Calculated properties

Calculations on tetragonal TaCo (space group P4/nmm, #129) with WC yield a magnetic moment of 0.40 μB/atom.

With HISS, we obtain for monoclinic Y4Co4InGa (space group C2, #5) (magnetic ordering: ferromagnetic) a magnetic moment of 0.61 μB/atom.